Relaxed structures from a DFT study of Fe at the coincidence interface of Cu(111) with Ti-terminated TiN(111)

They can include metastable forms and reference structures, such as a clean host or a free molecule. Learned potentials proposed many of the starting structures, and made any amorphous part.

A slab (Cu83FeN27Ti36, net moment 8.7 μB), relaxed in r2SCAN with the first 30 atoms held:
147
Lattice="7.5849 4.3791 0 -7.5849 4.3791 0 0 0 34.93" pbc="T T F"
N -1.696 2.94 12.618
N 3.361 2.94 12.618
N 0.833 7.319 12.618
N 0.833 1.48 12.66
N -4.224 4.399 12.66
N 0.833 4.399 12.66
N 5.889 4.399 12.66
N -1.696 5.859 12.66
N 3.361 5.859 12.66
Ti -2.523 1.507 13.802
Ti 2.534 1.507 13.802
Ti -0.041 2.94 13.802
Ti 5.015 2.94 13.802
Ti -2.523 4.372 13.802
Ti 2.534 4.372 13.802
Ti 0.006 5.886 13.802
Ti 2.487 7.319 13.802
Ti 0.006 8.751 13.802
Cu -1.696 2.94 16.009
Cu 3.361 2.94 16.009
Cu 0.833 7.319 16.009
Cu -0.502 0.866 16.082
Cu -4.089 2.943 16.082
Cu 0.968 2.943 16.082
Cu -5.553 5.011 16.082
Cu -0.496 5.011 16.082
Cu 4.561 5.011 16.082
Cu -3.03 5.244 16.082
Cu 2.026 5.245 16.082
Cu -1.56 7.322 16.082
Ti -0.01 0.019 6.502
Ti -2.538 1.48 6.502
Ti 2.519 1.48 6.502
Ti -5.067 2.939 6.502
Ti -0.01 2.939 6.502
Ti 5.047 2.939 6.502
Ti -2.538 4.399 6.502
Ti 2.519 4.398 6.502
Ti -0.009 5.859 6.502
N -0.853 1.479 7.655
N -3.381 2.939 7.655
N 1.676 2.939 7.655
N -5.909 4.399 7.655
N -0.853 4.399 7.655
N 4.204 4.399 7.655
N -3.381 5.859 7.655
N 1.676 5.859 7.655
N -0.852 7.318 7.655
Ti 0.833 1.479 8.877
Ti -1.695 2.939 8.881
Ti 3.361 2.939 8.881
Ti -4.224 4.399 8.877
Ti 0.833 4.399 8.877
Ti 5.89 4.399 8.877
Ti -1.695 5.858 8.877
Ti 3.361 5.858 8.877
Ti 0.833 7.318 8.881
N -0.01 0.019 10.149
N -2.538 1.48 10.149
N 2.519 1.48 10.149
N -5.067 2.939 10.149
N -0.011 2.939 10.149
N 5.046 2.939 10.149
N -2.538 4.399 10.149
N 2.519 4.399 10.149
N -0.01 5.859 10.149
Ti -0.851 1.476 11.425
Ti -3.386 2.94 11.424
Ti 1.671 2.94 11.424
Ti -5.907 4.404 11.424
Ti -0.85 4.404 11.424
Ti 4.206 4.404 11.424
Ti -3.379 5.855 11.424
Ti 1.678 5.855 11.424
Ti -0.858 7.319 11.424
Cu -2.935 2.19 18.154
Cu -0.421 2.24 18.155
Cu 2.12 2.19 18.154
Cu -6.779 4.393 18.154
Cu -4.221 4.401 18.159
Cu -1.723 4.393 18.155
Cu 0.835 4.401 18.159
Cu 3.334 4.393 18.154
Cu 5.892 4.401 18.159
Cu -2.949 6.62 18.154
Cu -0.408 6.568 18.154
Cu 2.108 6.619 18.154
Cu -1.687 1.482 20.223
Cu 0.836 1.48 20.215
Cu -5.487 3.675 20.222
Cu -2.961 3.667 20.224
Cu -0.432 3.676 20.221
Cu 2.096 3.667 20.222
Cu 4.625 3.676 20.223
Cu -4.217 5.863 20.22
Cu -1.693 5.86 20.215
Cu 0.841 5.862 20.222
Cu 3.366 5.861 20.214
Cu -0.433 8.044 20.221
Cu -0.427 0.75 22.284
Cu -4.221 2.941 22.289
Cu -1.693 2.942 22.285
Cu 0.835 2.941 22.282
Cu 3.363 2.943 22.287
Cu -5.485 5.132 22.286
Cu -2.958 5.134 22.284
Cu -0.429 5.133 22.282
Cu 2.103 5.133 22.283
Cu 4.629 5.133 22.288
Cu -1.694 7.32 22.287
Cu 0.836 7.32 22.287
Cu -0.424 2.212 24.349
Cu -1.691 4.405 24.349
Cu 0.837 4.403 24.346
Cu -2.952 2.215 24.357
Cu 2.101 2.213 24.354
Cu -6.747 4.401 24.352
Cu -4.219 4.404 24.351
Cu 3.365 4.404 24.353
Cu 5.895 4.404 24.351
Cu -2.957 6.594 24.352
Cu -0.427 6.592 24.354
Cu 2.102 6.591 24.353
Cu -1.681 1.486 26.419
Cu 0.852 1.474 26.417
Cu -5.475 3.671 26.409
Cu -2.95 3.681 26.418
Cu 2.109 3.67 26.417
Cu 4.634 3.68 26.409
Cu -4.214 5.866 26.412
Cu -1.693 5.878 26.417
Cu 0.838 5.868 26.417
Cu 3.372 5.865 26.411
Cu -0.421 8.055 26.412
Fe -0.42 3.677 26.452
Cu -0.418 0.756 28.457
Cu -4.215 2.943 28.454
Cu -1.686 2.946 28.494
Cu 0.85 2.941 28.49
Cu 3.378 2.944 28.457
Cu -5.469 5.132 28.456
Cu -2.949 5.139 28.458
Cu -0.422 5.143 28.491
Cu 2.109 5.136 28.453
Cu 4.633 5.135 28.454
Cu -1.684 7.334 28.455
Cu 0.845 7.332 28.457

A slab (Cu83FeN27Ti36, net moment 8.8 μB), relaxed in r2SCAN with the first 30 atoms held:
147
Lattice="7.5849 4.3791 0 -7.5849 4.3791 0 0 0 34.93" pbc="T T F"
N -1.696 2.94 12.618
N 3.361 2.94 12.618
N 0.833 7.319 12.618
N 0.833 1.48 12.66
N -4.224 4.399 12.66
N 0.833 4.399 12.66
N 5.889 4.399 12.66
N -1.696 5.859 12.66
N 3.361 5.859 12.66
Ti -2.523 1.507 13.802
Ti 2.534 1.507 13.802
Ti -0.041 2.94 13.802
Ti 5.015 2.94 13.802
Ti -2.523 4.372 13.802
Ti 2.534 4.372 13.802
Ti 0.006 5.886 13.802
Ti 2.487 7.319 13.802
Ti 0.006 8.751 13.802
Cu -1.696 2.94 16.009
Cu 3.361 2.94 16.009
Cu 0.833 7.319 16.009
Cu -0.502 0.866 16.082
Cu -4.089 2.943 16.082
Cu 0.968 2.943 16.082
Cu -5.553 5.011 16.082
Cu -0.496 5.011 16.082
Cu 4.561 5.011 16.082
Cu -3.03 5.244 16.082
Cu 2.026 5.245 16.082
Cu -1.56 7.322 16.082
Ti -0.009 0.019 6.502
Ti -2.538 1.479 6.502
Ti 2.519 1.479 6.502
Ti -5.066 2.939 6.502
Ti -0.01 2.939 6.502
Ti 5.047 2.939 6.502
Ti -2.538 4.398 6.502
Ti 2.519 4.398 6.502
Ti -0.009 5.858 6.502
N -0.852 1.479 7.655
N -3.381 2.939 7.656
N 1.676 2.939 7.655
N -5.909 4.398 7.655
N -0.852 4.398 7.655
N 4.204 4.398 7.655
N -3.381 5.858 7.655
N 1.676 5.858 7.655
N -0.852 7.318 7.655
Ti 0.833 1.479 8.877
Ti -1.695 2.939 8.881
Ti 3.361 2.939 8.881
Ti -4.223 4.398 8.877
Ti 0.833 4.399 8.877
Ti 5.89 4.398 8.877
Ti -1.695 5.858 8.877
Ti 3.361 5.858 8.877
Ti 0.833 7.318 8.881
N -0.01 0.019 10.15
N -2.538 1.48 10.149
N 2.519 1.48 10.149
N -5.067 2.939 10.15
N -0.01 2.939 10.15
N 5.046 2.939 10.15
N -2.538 4.398 10.15
N 2.519 4.398 10.15
N -0.009 5.859 10.149
Ti -0.851 1.476 11.425
Ti -3.386 2.939 11.424
Ti 1.671 2.939 11.424
Ti -5.907 4.404 11.424
Ti -0.85 4.404 11.424
Ti 4.206 4.404 11.424
Ti -3.379 5.855 11.424
Ti 1.678 5.855 11.424
Ti -0.858 7.319 11.424
Cu -2.937 2.189 18.154
Cu -0.421 2.241 18.154
Cu 2.12 2.19 18.154
Cu -6.779 4.393 18.154
Cu -4.222 4.401 18.159
Cu -1.723 4.393 18.154
Cu 0.834 4.4 18.158
Cu 3.333 4.393 18.154
Cu 5.891 4.401 18.159
Cu -2.949 6.62 18.154
Cu -0.408 6.569 18.154
Cu 2.107 6.62 18.154
Cu -1.687 1.483 20.221
Cu 0.836 1.481 20.215
Cu -5.488 3.677 20.222
Cu -2.961 3.667 20.222
Cu -0.431 3.676 20.222
Cu 2.095 3.667 20.222
Cu 4.625 3.676 20.222
Cu -4.217 5.862 20.221
Cu -1.692 5.86 20.215
Cu 0.841 5.861 20.221
Cu 3.364 5.859 20.215
Cu -0.433 8.047 20.222
Cu -0.428 0.753 22.286
Cu -4.223 2.941 22.284
Cu -1.693 2.943 22.286
Cu 0.834 2.941 22.286
Cu 3.362 2.942 22.286
Cu -5.487 5.133 22.285
Cu -2.958 5.132 22.284
Cu -0.43 5.132 22.285
Cu 2.1 5.131 22.286
Cu 4.628 5.133 22.283
Cu -1.694 7.32 22.284
Cu 0.835 7.32 22.283
Cu -2.955 2.216 24.35
Cu -6.748 4.399 24.35
Cu -4.223 4.403 24.35
Cu -1.696 4.405 24.35
Cu 3.368 4.405 24.349
Cu 5.895 4.403 24.349
Cu -0.427 2.214 24.352
Cu 2.1 2.214 24.352
Cu 0.836 4.402 24.352
Cu -2.958 6.594 24.351
Cu -0.429 6.591 24.351
Cu 2.101 6.59 24.351
Cu -1.687 1.487 26.41
Cu 0.839 1.48 26.412
Cu -5.483 3.669 26.41
Cu -2.959 3.679 26.41
Cu -0.43 3.678 26.412
Cu 2.109 3.679 26.412
Cu 4.637 3.678 26.41
Cu -4.22 5.866 26.41
Cu -1.694 5.867 26.41
Cu 0.839 5.863 26.41
Cu 3.373 5.868 26.41
Cu -0.425 8.049 26.411
Cu -0.439 0.744 28.459
Cu -4.219 2.945 28.456
Cu -1.707 2.941 28.46
Fe 0.836 2.946 28.473
Cu 3.381 2.942 28.459
Cu -5.472 5.124 28.459
Cu -2.952 5.133 28.459
Cu 4.627 5.133 28.458
Cu -0.431 5.15 28.459
Cu 2.107 5.151 28.458
Cu -1.691 7.324 28.456
Cu 0.837 7.328 28.46

A slab (Cu84FeN27Ti36, net moment 2 μB), relaxed in r2SCAN with the first 30 atoms held:
148
Lattice="7.5849 4.3791 0 -7.5849 4.3791 0 0 0 34.93" pbc="T T F"
N -1.696 2.94 12.618
N 3.361 2.94 12.618
N 0.833 7.319 12.618
N 0.833 1.48 12.66
N -4.224 4.399 12.66
N 0.833 4.399 12.66
N 5.889 4.399 12.66
N -1.696 5.859 12.66
N 3.361 5.859 12.66
Ti -2.523 1.507 13.802
Ti 2.534 1.507 13.802
Ti -0.041 2.94 13.802
Ti 5.015 2.94 13.802
Ti -2.523 4.372 13.802
Ti 2.534 4.372 13.802
Ti 0.006 5.886 13.802
Ti 2.487 7.319 13.802
Ti 0.006 8.751 13.802
Cu -1.696 2.94 16.009
Cu 3.361 2.94 16.009
Cu 0.833 7.319 16.009
Cu -0.502 0.866 16.082
Cu -4.089 2.943 16.082
Cu 0.968 2.943 16.082
Cu -5.553 5.011 16.082
Cu -0.496 5.011 16.082
Cu 4.561 5.011 16.082
Cu -3.03 5.244 16.082
Cu 2.026 5.245 16.082
Cu -1.56 7.322 16.082
Fe -1.694 2.939 4.593
Ti -0.012 0.023 6.49
Ti -2.522 1.508 6.506
Ti 2.516 1.475 6.5
Ti -5.063 2.939 6.49
Ti -0.042 2.939 6.506
Ti 5.052 2.939 6.5
Ti -2.522 4.371 6.507
Ti 2.516 4.403 6.5
Ti -0.011 5.856 6.49
N 1.692 2.939 7.649
N -5.911 4.395 7.647
N 4.196 4.385 7.649
N -3.389 5.873 7.649
N 1.674 5.863 7.647
N -0.848 7.318 7.647
N -0.849 1.474 7.671
N -3.386 2.939 7.672
N -0.85 4.404 7.672
Ti 0.839 1.48 8.873
Ti -1.695 2.939 8.906
Ti 3.361 2.939 8.877
Ti -4.226 4.404 8.873
Ti 0.839 4.398 8.873
Ti 5.886 4.394 8.873
Ti -1.699 5.864 8.874
Ti 3.359 5.853 8.874
Ti 0.833 7.318 8.874
N -0.01 0.02 10.147
N -5.067 2.939 10.147
N -0.01 5.859 10.147
N -2.539 1.477 10.153
N 2.519 1.48 10.151
N -0.007 2.94 10.153
N 5.046 2.939 10.151
N -2.539 4.401 10.153
N 2.519 4.399 10.151
Ti -0.85 1.475 11.425
Ti -3.387 2.94 11.424
Ti 1.67 2.94 11.422
Ti -5.907 4.403 11.422
Ti -0.85 4.405 11.424
Ti 4.207 4.405 11.422
Ti -3.378 5.854 11.422
Ti 1.677 5.856 11.423
Ti -0.857 7.319 11.422
Cu -2.936 2.19 18.154
Cu -0.421 2.24 18.154
Cu 2.12 2.19 18.154
Cu -6.779 4.393 18.155
Cu -4.222 4.401 18.158
Cu -1.722 4.393 18.155
Cu 0.835 4.401 18.158
Cu 3.334 4.393 18.154
Cu 5.891 4.401 18.158
Cu -2.949 6.62 18.154
Cu -0.408 6.569 18.154
Cu 2.107 6.62 18.155
Cu -1.688 1.482 20.222
Cu 0.836 1.48 20.215
Cu -5.488 3.675 20.222
Cu -2.961 3.666 20.223
Cu -0.431 3.675 20.222
Cu 2.095 3.667 20.223
Cu 4.625 3.675 20.222
Cu -4.216 5.861 20.222
Cu -1.693 5.859 20.215
Cu 0.84 5.861 20.222
Cu 3.364 5.859 20.215
Cu -0.433 8.046 20.223
Cu -0.429 0.751 22.286
Cu -4.223 2.94 22.286
Cu -1.694 2.941 22.286
Cu 0.834 2.94 22.286
Cu 3.363 2.941 22.286
Cu -5.486 5.132 22.285
Cu -2.957 5.13 22.286
Cu -0.43 5.131 22.285
Cu 2.1 5.13 22.286
Cu 4.627 5.131 22.285
Cu -1.695 7.319 22.286
Cu 0.834 7.32 22.286
Cu -2.956 2.213 24.352
Cu -0.427 2.212 24.352
Cu 2.101 2.213 24.352
Cu -6.748 4.402 24.352
Cu -4.22 4.402 24.351
Cu -1.691 4.402 24.352
Cu 0.837 4.402 24.351
Cu 3.365 4.402 24.352
Cu 5.893 4.402 24.351
Cu -2.955 6.591 24.352
Cu -0.427 6.592 24.352
Cu 2.101 6.591 24.352
Cu -1.688 1.485 26.411
Cu 0.84 1.484 26.411
Cu -5.481 3.674 26.411
Cu -2.953 3.674 26.411
Cu -0.424 3.674 26.411
Cu 2.104 3.674 26.411
Cu 4.632 3.674 26.411
Cu -4.217 5.864 26.411
Cu -1.688 5.863 26.411
Cu 0.84 5.864 26.411
Cu 3.369 5.863 26.411
Cu -0.425 8.053 26.411
Cu -0.425 0.755 28.453
Cu -4.217 2.944 28.452
Cu -1.689 2.944 28.453
Cu 0.839 2.944 28.452
Cu 3.368 2.944 28.453
Cu -5.481 5.133 28.453
Cu -2.953 5.134 28.453
Cu -0.425 5.134 28.453
Cu 2.104 5.134 28.453
Cu 4.632 5.133 28.453
Cu -1.689 7.323 28.452
Cu 0.839 7.323 28.453
